crystal & space group & method & result & observed \\
\hline
hexagonal Cu$_6$GeWSe$_8$ & P6$_3$mc & DFT (r2SCAN) & E$_{hull}$ 0.0 meV atom⁻¹; cohesive energy 3.82 eV/atom; mass density 6.08 g/cm^3; heat of formation with spin-orbit effects included -0.350 eV/atom & Cu6GeWSe8 (cubic): density 6.104 g/cm³ (polycrystal, calculated from lattice parameter) \\
cubic Ba$_2$ZnH$_6$ & Fm$\bar{3}$m & DFT (r2SCAN) & E$_{hull}$ 38 meV atom⁻¹; cohesive energy 2.65 eV/atom; mass density 4.62 g/cm^3 & - \\